DFT (r2SCAN) predicts that Ag₂FeGeS₄ (I4̄, tetragonal) has a formation energy from the elements of -0.39 eV/atom. DFT (r2SCAN) gives ZrSbSe (Immm, orthorhombic) an optical dielectric constant (real part, 633 nm) of 5.8 and an imaginary dielectric function ε_2(633 nm) of 16. DFT (r2SCAN) predicts that Y₃RuAu₂ (P4/mmm, tetragonal) has a reflectivity for light of wavelength 450 nm of 38 %, a reflectivity for light of wavelength 550 nm of 53 %, a reflectivity for light of wavelength 633 nm of 50 % and a reflectivity for light of wavelength 650 nm of 51 %. DFT (r2SCAN) predicts that Ca₃Pt₄Zn₄ (Immm, orthorhombic) has a Drude plasma frequency of 4.10 eV, a v_F,rms of 5.69 ×10⁵ m/s, a ρ·λ of 18.1 ×10⁻¹⁶ Ω m², a minimum plasma energy ħω_p of 3.64 eV, a maximum Drude plasma frequency of 4.70 eV and a resistivity scaling figure of merit ρλ for the best axis of 14.5 ×10⁻¹⁶ Ω m². hybrid DFT (HSE06) predicts that RbPdPbBi (R3m, rhombohedral) has a calculated VBM–CBM gap of 0.00 eV. DFT (r2SCAN) predicts that HfTa3B4 (Pmm2) has a Drude plasma frequency of 3.88 eV, a v_F,rms of 5.70 ×10⁵ m/s, a ρ·λ of 19.9 ×10⁻¹⁶ Ω m², a minimum plasma energy ħω_p of 3.13 eV, a maximum Drude plasma frequency of 4.73 eV and a resistivity scaling figure of merit ρλ for the best axis of 14.2 ×10⁻¹⁶ Ω m². DFT (r2SCAN) predicts that SrCu3Ga2 (Cmcm) has a lightness in the CIE L*a*b* color space of 81, an a* (CIELAB colour) of 2, a CIELAB yellow-blue coordinate b* of 9 and a C* value in CIELAB color space of 10. DFT (r2SCAN) gives Sr₂MgAg₃Ge₄ (P4̄m2, tetragonal) a bare Drude plasma energy of 4.43 eV, a lowest bare plasma energy over all polarisations of 3.15 eV, a lowest bulk plasmon energy of 12.66 eV, a localised surface plasmon Q factor (−ε_1/ε_2) for 633 nm light of 0.79, a fraction of incident sunlight absorbed by an opaque specimen of 39 % and a T_vis of a 10 nm film of 53 %.